r2SCAN on r2SCAN+rVV10 geometries gives a surface Co atom (bonded to 7 Si, and to O and Ru of the adsorbate; 0.7 Å below the adsorbate-free surface's top heavy atom) beside reacted RuO4 (split into O3Ru (on Co and Si) and O (on Co and Si)) on CoSi2(111) without adsorbates, its outer trilayer consisting of one Co plane between two Si planes (surface coverage 0.91 nm⁻²) (remark: other products may be lower) a Bader charge of Co (ground state) of -0.64 e and a Bader charge of Co (with the core hole, counting its charge) of -0.42 e.
r2SCAN on r2SCAN+rVV10 geometries gives a surface Co atom (bonded to 9 Co, and to Ru of the adsorbate; 0.1 Å above the adsorbate-free surface's top heavy atom; one of 2 alike) beside intact adsorbed (benzene)(1,3-cyclohexadiene)ruthenium on bare Co(0001) (coverage 1.19 per nm²) (remark: partly dissociated, with a bond stretched by over 18%) a Bader charge of Co (ground state) of -0.01 e, a Bader charge of Co (with the core hole, counting its charge) of -0.11 e, a local spin moment of Co (ground state) of 1.88 μB and a local spin moment of Co (with the core hole) of 0.52 μB.